Simulation summary

When vanadium (V, which isn't a vacancy) on Ti's site in anatase TiO2 in I41/amd is calculated with r²SCAN with HSE06 band edges (remark: such peaks were too low in GaN; this method missed its lab check on levels), the emission peak if radiative (hole capture at charge 0) is 1.75 eV.
We ran r²SCAN with HSE06 band edges on a P(Hf) center in ordered Hf₀.₅Zr₀.₅O₂ in Cmmm (remark: such peaks were too low in GaN; this method missed its lab check on levels) and found that its emission peak if radiative (hole capture at charge -1) is 1.58 eV.